compound	space group	system	method	result
Sn2HfGeO8	Immm	-	DFT-PBEsol	ε_s 19.0
B4P2AsSb	Cm	-	PET-MAD-S 1.6 (machine-learned potential)	formation energy per atom -0.12 eV per atom
Ni2Rh7	P-31m	platinum at the nickel position (Pt_Ni), substitution level 1/6	DFT-PBEsol	ΔE_sub -0.32 eV
Sn3ZrS6Te2	Cm	phosphorus at the sulfur position (P_S) (site 2 of 4), substitution level 1/12	r²SCAN+SOC	DOS within ~0.4 eV of E_F 0.172 states/eV per atom